(101) surface of α-cristobalite SiO₂ with a single-silanol density of 4.9 nm⁻², C atom (in C12H34HfN4; bonded to 3 H and C; one of 4 alike) of reacted Hf(NEtMe)4 (turned into C12H34HfN4 (with H2 from the slab, on O)), coverage = 0.61/nm2 by r2SCAN ΔSCF on r2SCAN+rVV10 geometries (remark: not checked against measurements; other products may be lower) → C 1s BE shift referenced to C attached to 3 H and one C in TEMAHf vapor 0.99 eV, initial-state part of the C 1s shift (relative to C bonded to 3 H and C in gaseous Hf(NEtMe)4) 1.49 eV, final-state (screening) part of the C 1s shift (relative to C bonded to 3 H and C in gaseous Hf(NEtMe)4) -0.50 eV